First-principles data

[r2SCAN with half a core hole] amorphous InGaZnO4, O atom (of a hydroxyl; neighbours Zn at 1.98 Å (which has 4 O), In at 2.20 Å (6 O), In at 2.46 Å (6 O); H at 0.980 Å; 0.98 Å from the defect) at interstitial H (charge +1; as a hydroxyl; nearest metals Zn at 2.4 Å, In at 2.7 Å, In at 2.9 Å, Zn at 2.9 Å and In at 2.9 Å), 1 eV broadening, energy scale calibrated to ZnO's measured peak (remark: not checked against measurements; a learned potential made the glass; includes a lasting rearrangement of the glass): oxygen K-edge photoabsorption cross section at peak 1 of 2 = 1.44 Mb, O K-edge XAS peak cross-section (peak 2 of 2) = 0.46 Mb